Calculated properties

Crystal	Space group	Method	Remark	Result	measured
KI	Fm-3m	RPBE	-	highest zone-center phonon frequency with LO-TO splitting 117 cm^-1; LO phonon frequency at Γ 117 cm^-1	zone-centre LO phonon 139 cm⁻¹ (cubic)
zinc blende gallium(III) phosphide	-	r²SCAN+D4	-	highest zone-center phonon frequency with LO-TO splitting 401 cm^-1; LO phonon frequency at Γ 401 cm^-1	zone-centre LO phonon 403 cm⁻¹ (approximate, 430 nm particles with bulk-like spectrum, Raman scattering)
monoclinic KLuW	-	r²SCAN	-	highest zone-center phonon frequency with LO-TO splitting 944 cm^-1	-
orthorhombic potassium thioantimonate	-	revPBE	-	highest zone-center phonon frequency with LO-TO splitting 369 cm^-1	-
pyrophanite (MnTiO3)	R-3	revPBE+D3	D3 may have made this false	highest zone-center phonon frequency with LO-TO splitting 672 cm^-1	-
scheelite SrWO4	I41/a	BLYP	-	highest zone-center phonon frequency with LO-TO splitting 883 cm^-1	-
rock-salt MnO	Fm-3m	HSEsol	-	highest zone-center phonon frequency with LO-TO splitting 549 cm^-1; LO phonon frequency at Γ 549 cm^-1	zone-centre LO phonon 550 cm⁻¹ (rocksalt, 298 K, IR reflectance)
hübnerite (manganese(II) tungstate)	-	r²SCAN+U	with HSE06's ε∞	highest zone-center phonon frequency with LO-TO splitting 887 cm^-1	-
cubic BZO	Pm-3m, #221	r²SCAN	-	highest zone-center phonon frequency with LO-TO splitting 692 cm^-1	-
Li3NiCoMnO6	C2, #5	r²SCAN	with HSE06's ε∞	highest zone-center phonon frequency with LO-TO splitting 704 cm^-1	-
ruthenium(IV) oxide	P42/mnm, #136	BLYP	the same as without the splitting, since it is a metal in BLYP	highest zone-center phonon frequency with LO-TO splitting 650 cm^-1	-
orthorhombic yttrium orthoferrite	-	PBE	-	highest zone-center phonon frequency with LO-TO splitting 545 cm^-1	-
211 MAX phase Ta2AlC	-	PBE+D3	the same as without the splitting, since it is a metal in PBE+D3	highest zone-center phonon frequency with LO-TO splitting 677 cm^-1	-
wurtzite beryllia	P63mc, #186	LDA	-	highest zone-center phonon frequency with LO-TO splitting 1108 cm^-1	zone-centre LO phonon 1095 cm⁻¹ (wurtzite, single crystal, E1)
rock salt ytterbium monosulfide	-	PBE	the same as without the splitting, since it is a metal in PBE	highest zone-center phonon frequency with LO-TO splitting 215 cm^-1	zone-centre LO phonon 272 cm⁻¹ (IR)
diamond cubic silicon	-	vdW-DF-cx	the same as without the splitting, since it has no polar mode	highest zone-center phonon frequency with LO-TO splitting 509 cm^-1	zone-centre LO phonon 64 meV (298 K)
nickel(II) tungstate	P2/c, #13	HSEsol	-	highest zone-center phonon frequency with LO-TO splitting 932 cm^-1	-
V2GeC MAX phase	-	revPBE+D3	the same as without the splitting, since it is a metal in revPBE+D3	highest zone-center phonon frequency with LO-TO splitting 709 cm^-1	-
3R-LaCuO2	-	B3LYP	-	highest zone-center phonon frequency with LO-TO splitting 681 cm^-1	-
spinel ZFO	Fd-3m, #227	HSE06	-	highest zone-center phonon frequency with LO-TO splitting 679 cm^-1	-
3C-silicon carbide	-	revPBE	-	highest zone-center phonon frequency with LO-TO splitting 936 cm^-1; LO phonon frequency at Γ 936 cm^-1	zone-centre LO phonon 971 cm⁻¹ (3C, single crystal, 298 K, Raman)
cadmium(II) chloride	R-3m, #166	HSE06+D3	-	highest zone-center phonon frequency with LO-TO splitting 239 cm^-1	-
Sr-122	I4/mmm, #139	optB88-vdW	the same as without the splitting, since it is a metal in optB88-vdW	highest zone-center phonon frequency with LO-TO splitting 282 cm^-1	-
ilmenite-type nickel(II) titanate	-	r²SCAN+U, harmonic	with Born charges and ε∞ in PBEsol+U	highest zone-center phonon frequency with LO-TO splitting 762 cm^-1	-